First-principles data

Q: What does harmonic transition-state theory on rev-vdW-DF2 give for loss of one H atom from adsorbed CH3CC to the surface, forming CH2CC* and H*, on Al-terminated Ni2Al3(10-11) (remark: this method missed its lab check on barriers)?
A: The log10 of the forward rate constant in s⁻¹ at 200 °C is 2.3, the log10 of the forward rate constant in s⁻¹ at 300 °C is 4.1, the log10 of the forward rate constant in s⁻¹ at 400 °C is 5.4 and the log10 kb (s⁻¹ per site, unit coverages) at 300 °C is 3.0.

Task: estimate the r²SCAN+rVV10 result for a Cl atom (bonded to W; one of 2 alike) of intact adsorbed WCl5 on Ru(0001), with a quarter layer of O in hcp hollows (2×2) (coverage 0.99 per nm²).
Answer: Cl-W bond distance 2.32 angstrom and Δz above the uppermost heavy atom of the adsorbate-free surface 2.7 angstrom

Q: What does LAK on r²SCAN geometries give for an In atom (bonded to 5 O; 3.76 Å from the defect) at an O vacancy holding one H (charge -1; as H on metal; the missing O was bonded to 4 In; nearest metals In at 1.8 Å, In at 2.1 Å, In at 2.5 Å, In at 2.5 Å and Ga at 3.4 Å) in amorphous multicomponent oxide with In, Ga and Zn cations in a mole ratio of 4:1:1 (remark: such values missed their lab check, which had only other elements; a learned potential made the glass; it may ionize in a larger cell; metals trap two of the electrons, and in HSE06 such forms are almost never as stable as charge +1)?
A: The C_Q(¹¹⁵In) is 237 MHz.

Task: estimate the HSE06 ΔSCF on r²SCAN+rVV10 geometries result for an O atom (in HO4Ru; bonded to Ru, and to Si of the surface; O-Ru 1.99 Å, O-surface Si 1.63 Å) of reacted RuO4 (split into HO3Ru (with H from the slab, on Si) and O (on Si)) on fully H-covered Si(110) (one terminal H per top Si) (at a coverage of 0.80/nm²) (remark: its lab check passed, but had no case like this; other products may be lower).
Answer: O 1s core ionization energy (relative to the vacuum level of the surface with no adsorbate, calibrated using one experimental peak) 533.50 eV

Q: What does HSE06 (relaxed in HSE06) give for H interstitial in an amorphous In-Mg mixed oxide (In:Mg = 5:1 by moles of metal) (S6 (145-atom structural model)) (remark: a learned potential made the glass; not checked against measurements; the RPA puts such levels lower in energy)?
A: The E_CBM − ε(+1/-1) for the lowest-energy site at each q (hydride only at q = -1) is -1.43 eV.

Task: estimate the DFT-PBEsol result for NbN (niobium(III) nitride) (Fm-3m) ((111)[-1-12] shear loading, all other σij = 0) (remark: not checked against measurements; in r2SCAN the structure is unstable, or nearly so, even before it's strained; earlier instabilities weren't tested).
Answer: shear strain (engineering) at peak stress 30.2 %

Q: What does optB86b-vdW on r²SCAN geometries give for solute Os atoms in Ta (elemental tantalum) (Im-3m) (remark: the same calculation in r2SCAN missed its lab check on differences between solutes)?
A: The activation energy for vacancy-mediated diffusion at equilibrium, referenced to the most stable site is 5.04 eV.

Q: What does optB88-vdW//rev-vdW-DF2 give for the reaction CH2CHCHN(CH2)CH2* → CH2NCH2* + CH2CHCH* on Si-terminated NiSi2(111) precovered with 7.8 O per nm² (1.15 nm² cell) (remark: the same calculation in rev-vdW-DF2 missed its lab check on clean surfaces' barriers; the surface itself rearranges; the layer rearranges into a lower form than its reference; an adsorbed state may be short-lived; the layer has a lower arrangement that the search missed; counts from the reactant's rearranged layer; the search may have missed a lower arrangement of the layer; may include a further rebuilding of the surface)?
A: The transition-state energy relative to the adsorbed reactant is 1.57 eV.